DFT results

At the PET-OMat-S (machine-learned potential) level, rhombohedral Sn3Ge3N8 in R3, No. 146 (-2.4% biaxial strain in the (0001) plane) shows a strain energy Es of 11.55 meV atom⁻¹ and a direction-averaged in-plane stress σip (positive for tension) of -5.763 GPa.

According to GFN1-xTB (tight binding), monoclinic GeSi5 in C2/m, No. 12 (-1% uniaxial strain along [010]) has a strain energy Es of 0.821 meV atom⁻¹ and a uniaxial stress (tension positive) of -1.200 GPa.